Calculated properties

formula & space group & theory & remark & formation energy referenced to the P-3m1 phases of Al2P and Zn2P [meV/atom] \\
\hline
Al3Zn5P4 & Cm & optB86b-vdW & doubtful: it includes the strain energy of another functional's geometry & 7.777 \\